compound & symmetry & case & functional & remark & result \\
\hline
Hf2TaS4Te2 & P3m1 & Sb substituting for Te (next to 3 Ta), 1 in 8 & r2SCAN+D3(BJ) & - & DOS within ~0.4 eV of EF 0.329 states/eV per atom \\
Y6BSe3S2 & No. 12 & - & MACE-MPA-0 (machine-learned potential) & - & lowest optical phonon frequency at Γ (imaginary shown as negative) 92.73 cm⁻¹ \\
OsK2CsO4 (100) surface & No. 119 & 6.4 Å film & HSE06 & - & net magnetization 0.1 μB per atom \\
Ga2Rh2Y (100) surface & No. 129 & 6.3 Å film & PET-OMAD-S (machine-learned potential) & - & surface energy 1.5 J m⁻² \\
rock-salt burnt lime & - & Pd(Ca) defect, 1 in 16 & DD-r2SCANH & - & theoretical energy of the lowest unoccupied state relative to the highest occupied state 4.541 eV; total spin magnetic moment of the cell 2 μB; highest spin magnetic moment among all atomic sites 1.430 μB \\
InZnSr4 & No. 123 & neutral V(Sr) defect (4-fold site), 24-atom cell & r2SCAN & doubtful: a label or description may not fit the structure that was computed & DOS within ~0.4 eV of EF 0.776 states/eV per atom \\
HfNb5B4 & P4/m & - & HSE06 & - & ΔHf -0.7 eV/atom \\
Au2NiMg4 & No. 166 & neutral Au(Mg) defect (7-fold site), 28-atom cell, from the pure elements & PET-OMat-S (machine-learned potential) & - & ΔEf 0.5 eV \\
Ga2ZnGeO6 & No. 164 & S(O) defect (next to 3 Ga), 1 in 24 & r2SCAN+rVV10 & - & theoretical energy of the lowest unoccupied state relative to the highest occupied state 0.069 eV \\
In4AuIrSr2 & No. 38 & neutral V(In) defect (12-fold site), 32-atom cell, from the pure elements & r2SCAN+D3(BJ)+SOC & doubtful: it includes the strain energy of another functional's geometry & ΔEf 2.0 eV \\
CoNi3Pt4 & P1 & - & EAM (force field) & - & Voigt–Reuss–Hill shear modulus 55.78 GPa; isotropic Young's modulus in the Voigt–Reuss–Hill (VRH) scheme 154.2 GPa; maximum phonon frequency at Γ (simulation cell) 255.9 cm⁻¹; mixing enthalpy with respect to C2/m NiPt and C2/m CoPt 0.792 meV atom⁻¹; Hill-averaged Poisson ratio 0.382; polycrystalline longitudinal sound velocity 4.189 km s⁻¹ \\
CsKC2 & Pnma & (010) surface, 11.7 Å film & PBEsol & doubtful: the cell isn't fully relaxed & theoretical band gap Eg 2.6 eV \\
HfZr2Ti5N4 & Pmm2 & Sn substituting for Ti (site 4 of 4), 1 in 15 & SCAN+rVV10 & - & DOS within ~0.4 eV of EF 0.503 states/eV per atom \\
IrRuMnNb & No. 216 & - & TM & - & DOS within ~0.2 eV of EF 0.335 states/eV per atom; avg. Fermi velocity vF 4.116 10⁵ m/s; spin polarization around the Fermi energy 22.97 %; highest spin magnetic moment among all atomic sites 3.716 μB \\
ordered GaTe0.25Se0.625S0.125 & No. 1 & Bi(Te) defect (site 2 of 2), 1 in 4 & vdW-DF-cx & doubtful: the moment doesn't fit the electron count, so bands are partly filled on this k-mesh & total spin magnetic moment of the cell 0.556 μB; highest spin magnetic moment among all atomic sites 0.186 μB \\
Ti2NiAl & I4/mmm & (100) surface, 10.3 Å film & r2SCAN & - & surface energy 1.9 J m⁻² \\